First-principles data

pristine MgO(100), etch step NF3(g) → F (on 1 Mg) + NF2 (on 3 Mg and 1 O), with the surface's O-Mg and Mg-O parted (NF3 breaking its N-F bond), 1.41 nm² surface cell; HSE06-D3(BJ)//r2SCAN+rVV10 (remark: not checked against measurements); adsorption energy E$_{ads}$ before reaction (negative = exothermic): -0.29 eV; reaction energy from separated reactants to product: -0.61 eV
In-Ga-Zn oxide (amorphous, 2:1:3 metal atomic ratio), O atom (bonded to 1 Ga and 2 Zn at 1.80 to 1.92 Å), undefected host, quenched structure no. 7; r2SCAN with semicore states (remark: such values missed their lab check; a learned potential made the glass); ¹⁷O quadrupolar coupling constant C_Q: 5.19 MHz